Simulation summary

HfZr3Ga2 [Fmm2]
functional: DFT-PBEsol
longitudinal wave speed cL in a polycrystal: 4.861 km s⁻¹
isotropic aggregate VS: 2.667 km s⁻¹
θD^el: 328.6 K

PbZnCd2Se2Te2 [Cm]
functional: DFT (r2SCAN)
longitudinal wave speed cL in a polycrystal: 2.965 km s⁻¹
isotropic aggregate VS: 1.454 km s⁻¹
θD^el: 154.5 K

Y6SnGeC2 [Fm-3m]
functional: DFT-PBEsol
longitudinal wave speed cL in a polycrystal: 5.620 km s⁻¹
isotropic aggregate VS: 3.447 km s⁻¹
θD^el: 403.5 K

Mg3ZnSe4 [P-43m]
functional: MACE-MPA-0 (machine-learned potential)
longitudinal wave speed cL in a polycrystal: 4.574 km s⁻¹
isotropic aggregate VS: 2.330 km s⁻¹
θD^el: 261.4 K

Cu5Al [F-43m]
functional: MACE-MPA-0 (machine-learned potential)
longitudinal wave speed cL in a polycrystal: 4.811 km s⁻¹
isotropic aggregate VS: 2.367 km s⁻¹
θD^el: 336.4 K

Ba3AlO [Pm-3m]
functional: PET-OMAD-S (machine-learned potential)
longitudinal wave speed cL in a polycrystal: 3.572 km s⁻¹
isotropic aggregate VS: 2.050 km s⁻¹
θD^el: 214.3 K

Mg6SnO8 [Fm-3m]
functional: MACE-MPA-0 (machine-learned potential)
longitudinal wave speed cL in a polycrystal: 7.687 km s⁻¹
isotropic aggregate VS: 4.516 km s⁻¹
θD^el: 672.9 K

Al4SbAs3 [P21]
functional: PET-OMAD-S+D3(BJ) (machine-learned potential)
longitudinal wave speed cL in a polycrystal: 5.067 km s⁻¹
isotropic aggregate VS: 2.820 km s⁻¹
θD^el: 336.7 K

Fe3TiSi2 [P-3m1]
functional: DFT (r2SCAN)
longitudinal wave speed cL in a polycrystal: 8.371 km s⁻¹
isotropic aggregate VS: 4.963 km s⁻¹
θD^el: 738.0 K

WGeSi [C2/c]
functional: DFT-PBEsol
longitudinal wave speed cL in a polycrystal: 5.565 km s⁻¹
isotropic aggregate VS: 3.030 km s⁻¹
θD^el: 416.1 K

Sr2RuInO6 [Fm-3m]
functional: SevenNet-0 (machine-learned potential)
remark: not the ground state
longitudinal wave speed cL in a polycrystal: 6.144 km s⁻¹
isotropic aggregate VS: 3.000 km s⁻¹
θD^el: 419.6 K

Be8SeO7 [P3m1]
functional: DFT-PBEsol
longitudinal wave speed cL in a polycrystal: 9.843 km s⁻¹
isotropic aggregate VS: 5.778 km s⁻¹
θD^el: 954.0 K

ZrRhAs [F-43m]
functional: PET-OMAD-S+D3(BJ) (machine-learned potential)
longitudinal wave speed cL in a polycrystal: 5.654 km s⁻¹
isotropic aggregate VS: 2.779 km s⁻¹
θD^el: 355.7 K

ZrTiZn4 [F-43m]
functional: PET-OMat-S (machine-learned potential)
longitudinal wave speed cL in a polycrystal: 5.116 km s⁻¹
isotropic aggregate VS: 2.938 km s⁻¹
θD^el: 385.4 K

MgCd2Sc6Zn3 [Cmmm]
functional: DFT-PBEsol
longitudinal wave speed cL in a polycrystal: 4.992 km s⁻¹
isotropic aggregate VS: 2.772 km s⁻¹
θD^el: 340.2 K

Ta3AgAu2 [C2/m]
functional: hybrid DFT (HSE06)
longitudinal wave speed cL in a polycrystal: 4.215 km s⁻¹
isotropic aggregate VS: 2.124 km s⁻¹
θD^el: 274.1 K

Y2Cu3Zn [Cm]
functional: DFT-PBEsol
longitudinal wave speed cL in a polycrystal: 4.168 km s⁻¹
isotropic aggregate VS: 1.782 km s⁻¹
θD^el: 230.8 K

Eu2HfZrP4 [P2/m]
functional: DFT-PBEsol
remark: not the ground state
longitudinal wave speed cL in a polycrystal: 5.058 km s⁻¹
isotropic aggregate VS: 3.010 km s⁻¹
θD^el: 363.1 K

AuSnSb [Pmn2_1]
functional: DFT-PBEsol
longitudinal wave speed cL in a polycrystal: 3.415 km s⁻¹
isotropic aggregate VS: 1.590 km s⁻¹
θD^el: 181.6 K

MgCdZn2S4 [I-4]
functional: DFT-PBEsol
longitudinal wave speed cL in a polycrystal: 5.116 km s⁻¹
isotropic aggregate VS: 2.519 km s⁻¹
θD^el: 303.9 K

LiTiRhSi [F-43m]
functional: PET-OMAD-S+D3(BJ) (machine-learned potential)
longitudinal wave speed cL in a polycrystal: 6.679 km s⁻¹
isotropic aggregate VS: 3.614 km s⁻¹
θD^el: 517.9 K

Ta8Zr3Nb [C2/m]
functional: DFT (r2SCAN)
longitudinal wave speed cL in a polycrystal: 4.096 km s⁻¹
isotropic aggregate VS: 1.939 km s⁻¹
θD^el: 242.3 K

Ta5V [Cmmm]
functional: DFT-PBEsol
longitudinal wave speed cL in a polycrystal: 4.311 km s⁻¹
isotropic aggregate VS: 2.024 km s⁻¹
θD^el: 264.0 K

YGa3 [Pm-3m]
functional: PET-OMAD-S (machine-learned potential)
longitudinal wave speed cL in a polycrystal: 4.644 km s⁻¹
isotropic aggregate VS: 2.748 km s⁻¹
θD^el: 341.8 K